1. Li₂Sn₂Se₃ [P1̄, No. 2], Sn-site Pb (Pb_Sn), site fraction 1/10: MS-B86bl (remark: doubtful: it includes the strain energy of another functional's geometry) substitution energy -0.2 eV
2. BaPtZn₃ [I4mm, No. 107], neutral vacant Pt site (Vac_Pt), simulation box of 25 atoms: LDA density of states within about 0.4 eV of the Fermi level 0.510 states/eV per atom